Simulation summary

With r2SCAN, we obtain for Ca₈PdSn₂ (space group C2/m) an unscreened Drude plasma frequency ħω_p of 1.89 eV, a minimum unscreened plasma energy over polarizations of 1.41 eV, a position of the lowest plasmon resonance of 10.67 eV, a plasmonic FOM (−Re ε/Im ε) at 633 nm of 0.06, a solar-weighted absorptance of an optically thick sample of 49 % and a luminous transmittance T_lum for a 10 nm thin film of 34 %. With r2SCAN, we obtain for NbPd4Au (space group C2/m) an unscreened Drude plasma frequency ħω_p of 3.78 eV, a minimum unscreened plasma energy over polarizations of 3.45 eV, a plasmonic FOM (−Re ε/Im ε) at 633 nm of 0.01, a solar-weighted absorptance of an optically thick sample of 37 %, a luminous transmittance T_lum for a 10 nm thin film of 16 % and a hyperbolic spectral bandwidth Δ(ħω) of 0.00 eV.